According to DFT (PBEsol), BiCu2H4S2Sb in Amm2, #38 has a density of states within about 0.2 eV of the Fermi level of 0.057 states/eV per atom.

According to vdW-DF-cx, CuLaPb in P6_3mc, #186 (ε_biax = +0.75% in the (10-10) plane) has a density of states within about 0.2 eV of the Fermi level of 0.227 states/eV per atom.

According to HSE06 hybrid DFT, Co2NiSn in P4/mmm, #123 has a density of states within about 0.2 eV of the Fermi level of 0.296 states/eV per atom, a spin polarisation near the Fermi level of 11.26 %, an elastic constant C11 of 163.8 GPa, an elastic constant C12 of 179.8 GPa, an elastic constant C13 of 76.90 GPa and an elastic constant C33 of 237.2 GPa.

At the rev-vdW-DF2 level, SSe3TiZr in Pm, #6 (under uniaxial strain of +1.5% in the [001] direction) shows a density of states within about 0.2 eV of the Fermi level of 0.175 states/eV per atom, an energy relative to the unstrained cell of 1.559 meV/atom and a uniaxial stress, positive in tension of 1.527 GPa.

According to optB86b-vdW, S3SeZr2 in Fmm2, #42 (at 12 GPa) has a density of states within about 0.2 eV of the Fermi level of 0.424 states/eV per atom.

At the HSE06 hybrid DFT level, rhombohedral DyFO shows a density of states within about 0.2 eV of the Fermi level of 1.082 states/eV per atom, a spin polarisation near the Fermi level of -100 % and a largest spin moment on one atom of 4.934 μB.

According to r2SCAN meta-GGA, Hf2NiSbTi4 in Pm, #6 (ε_biax = +1.6% in the (100) plane) has a density of states within about 0.2 eV of the Fermi level of 0.960 states/eV per atom, an energy relative to the unstrained cell of 6.800 meV/atom and a mean in-plane stress, positive in tension of 3.665 GPa.

According to WC, δ2-MoN (strained +1.8% in shear between [11-20] and [1-100]) has a density of states within about 0.2 eV of the Fermi level of 0.475 states/eV per atom and a mean Fermi velocity of 6.852 10⁵ m/s.

At the DFT (PBEsol) level, Mg2Ti4CN in P-3m1 shows a density of states within about 0.2 eV of the Fermi level of 0.707 states/eV per atom.

At the r2SCAN meta-GGA level, Ga2Nb3W3 in R32, #155 (ε_biax = +1% in the (11-20) plane) shows a density of states within about 0.2 eV of the Fermi level of 0.973 states/eV per atom.

According to BEEF-vdW, C3CrTa3W2 in P3m1, #156 has a density of states within about 0.2 eV of the Fermi level of 0.412 states/eV per atom.

At the r2SCAN meta-GGA level, CaNiSn in P4/nmm, #129 (under uniaxial strain of -1% in the [001] direction) shows a density of states within about 0.2 eV of the Fermi level of 0.700 states/eV per atom, an energy relative to the unstrained cell of 0.691 meV/atom and a uniaxial stress, positive in tension of -0.825 GPa.

According to HSEsol, Ag2In2GaSn3 in C222 (+2% biaxial strain in the (100) plane) (remark: doubtful: it relaxed to a cell whose proportions differ from the given one's by over 8%) has a density of states within about 0.2 eV of the Fermi level of 0.332 states/eV per atom, an energy relative to the unstrained cell of 3.891 meV/atom and a mean in-plane stress, positive in tension of 1.602 GPa.

At the MS-PBEl level, AuRuTi4 in P4/mmm, #123 (under uniaxial strain of +2.4% in the [001] direction) shows a density of states within about 0.2 eV of the Fermi level of 0.554 states/eV per atom.

According to HSE06 hybrid DFT, Cu3O5Sr2 in Cmmm, #65 (under uniaxial strain of -1.6% in the [100] direction) has a density of states within about 0.2 eV of the Fermi level of 0.183 states/eV per atom, an energy relative to the unstrained cell of -0.438 meV/atom and a uniaxial stress, positive in tension of 1.012 GPa.

At the OFR2 level, Nb2MoSe4Te2 in P3m1 (-1.5% uniaxial strain along [1-100], other dimensions held) shows a density of states within about 0.2 eV of the Fermi level of 0.784 states/eV per atom.